Task: estimate the rigid-ion Morse (force field) result for a (11-20)-oriented surface of ordered Mg₀.₇₅Zn₀.₂₅O [#166] (slab thickness = 7.6 Å).
Answer: surface energy per unit area 2.00 J/m2

Q: What does MEAM (force field) give for a (100)-oriented surface of Fe₂CoNi [#44] (slab thickness = 6.2 Å)?
A: The surface energy per unit area is 2.21 J/m2.

Q: What does r2SCAN+rVV10 give for a (110)-oriented surface of B1 RbH (slab thickness = 10.5 Å) (remark: doubtful: it includes the strain energy of another functional's geometry)?
A: The surface energy per unit area is 0.34 J/m2.

Q: What does PET-OMat-S (machine-learned potential) give for a (110)-oriented surface of half-Heusler TaCoSb (slab thickness = 4.2 Å)?
A: The surface energy per unit area is 1.16 J/m2.